{"formula": "WZ indium monophosphide", "case": "[0001], [1-100] shear strain component = +0.75%", "xc": "GFN1-xTB (tight binding)", "strain energy Es [meV per atom]": 0.097, "stress in shear [GPa]": 0.152}
{"formula": "NaLiZnTe₂", "sg": "P3m1", "case": "(0001)-plane biaxial strain: +3%, cell clamped out of plane", "xc": "PET-OMAD-S (machine-learned potential)", "strain energy Es [meV per atom]": 10.02, "mean in-plane stress σ∥ (positive = tensile) [GPa]": 1.976}
{"formula": "dihafnium sulfide", "sg": "P6₃/mmc", "case": "-0.8% [1-100] uniaxial strain", "xc": "r2SCAN", "strain energy Es [meV per atom]": 0.667, "σ_uniaxial (tensile > 0) [GPa]": -1.331}
{"formula": "Cs₂HgSe₂", "sg": "C2/m", "case": "(001) in-plane biaxial strain of +1.2%", "xc": "SevenNet-l3i5 (machine-learned potential)", "remark": "doubtful", "strain energy Es [meV per atom]": 1.031, "mean in-plane stress σ∥ (positive = tensile) [GPa]": 0.280}
{"formula": "36H-carborundum", "sg": "P3m1", "case": "+3% [0001] uniaxial strain", "xc": "PBEsol", "strain energy Es [meV per atom]": 14.88, "σ_uniaxial (tensile > 0) [GPa]": 15.12}
{"formula": "Hf₂Nb₃Te₄", "sg": "Cm", "case": "[001], [010] shear strain component = +1.2%", "xc": "PET-OMAD-S (machine-learned potential)", "strain energy Es [meV per atom]": 0.611, "stress in shear [GPa]": 0.723}
{"formula": "Co₅CuTi₆", "sg": "Cmmm", "case": "(100) in-plane biaxial strain of +1%", "xc": "EAM (force field)", "strain energy Es [meV per atom]": 1.981, "mean in-plane stress σ∥ (positive = tensile) [GPa]": 2.176}
{"formula": "calcium nitride chloride", "sg": "R-3m", "case": "[1-100], [11-20] shear strain component = +4.5%", "xc": "PBEsol", "strain energy Es [meV per atom]": 5.684, "stress in shear [GPa]": 2.174}
{"formula": "Ba₂Zn₂GeSn", "sg": "P-6m2", "case": "-1.5% [0001] uniaxial strain", "xc": "r2SCAN", "remark": "doubtful", "strain energy Es [meV per atom]": 1.126}
{"formula": "Ti4Mn3Ru", "sg": "Pmmm", "case": "-2.4% biaxial strain in the (001) plane, other dimensions held", "xc": "PBEsol", "remark": "doubtful", "strain energy Es [meV per atom]": 20.68}
{"formula": "pyrite-type SiN₂", "case": "+2.4% [001] uniaxial strain, lateral dimensions fixed", "xc": "GFN1-xTB (tight binding)", "strain energy Es [meV per atom]": 8.739, "σ_uniaxial (tensile > 0) [GPa]": 14.63}
{"formula": "Sr₃Sb₂P", "sg": "P-62m", "case": "[1-100], [11-20] shear strain component = +3.6%", "xc": "r2SCAN", "strain energy Es [meV per atom]": 2.719, "stress in shear [GPa]": 0.701}
{"formula": "AuCu₅", "sg": "Pmmn", "case": "+1.5% [001] uniaxial strain, lateral dimensions fixed", "xc": "EAM (force field)", "strain energy Es [meV per atom]": 2.353, "σ_uniaxial (tensile > 0) [GPa]": 3.889}
{"formula": "GdOH", "sg": "R-3m", "case": "(0001) in-plane biaxial strain of +1.5%", "xc": "MACE-MPA-0 (machine-learned potential)", "strain energy Es [meV per atom]": 3.862, "mean in-plane stress σ∥ (positive = tensile) [GPa]": 3.055}
{"formula": "ordered Hf₀.₅Zr₀.₅Ag₄", "sg": "C2/m", "case": "+2.4% [100] uniaxial strain", "xc": "PBEsol", "remark": "doubtful", "strain energy Es [meV per atom]": 3.345}
{"formula": "MgZn3O4", "sg": "Pm", "case": "+1.5% uniaxial strain along [001], other dimensions held", "xc": "rigid-ion Morse (force field)", "strain energy Es [meV per atom]": 1.633, "σ_uniaxial (tensile > 0) [GPa]": 2.949}